First-principles data

1. O dangling bond (backed by one Si) with added H near the interface of SiO2 on the polar faces of 4H-SiC, a-SiO$_{2}$, 3.3 Å from interface 1 with the Si-terminated (0001) face of 4H-SiC: HISS (remark: one site in one model; a lower structure may be missing; the same calculation in HSE06 missed its lab check) passivation energy (negative if exothermic) relative to molecular H$_{2}$, for E$_{F}$ at the 4H-SiC mid-gap -3.01 eV
2. O vacancy with added H near the amorphous SiO$_{2}$/amorphous InGaZnO$_{4}$ interface (model 2), a-InGaZnO$_{4}$ side of interface 2, d = 0.5 Å: r2SCAN (remark: one site in one model; the defect moves or rebonds away from this site; a lower structure may be missing; the passivant doesn't stay bonded at the defect; includes a wider rearrangement of the stack; not checked against measurements) passivation reaction energy at the midgap Fermi level of amorphous InGaZnO$_{4}$, chemical potential set by H$_{2}$ molecules (negative if exothermic) -0.49 eV
3. Al on Zn's site with added H near the interface of amorphous Al2O3 on amorphous InGaZn4O7, 0.1 Å into the amorphous InGaZn4O7 from interface 1: r2SCAN (remark: one site in one model; the passivant doesn't stay bonded at the defect; its depth differs with its charge; not checked against measurements) passivation reaction energy at the midgap Fermi level of amorphous InGaZn$_{4}$O$_{7}$, chemical potential set by H$_{2}$ molecules (negative if exothermic) -1.19 eV
4. interface between SiO$_{2}$ and Si(110), Si dangling bond (backed by three Si, a centre of the Pb family) with added H near the interface, 0.9 Å deep in Si, measured from interface 2: r2SCAN (remark: one site in one model; a lower structure may be missing; the same calculation in HSE06 missed its lab check) defect passivation energy with chemical potentials set by H$_{2}$ molecules (Fermi energy at Si midgap, negative if exothermic) -0.99 eV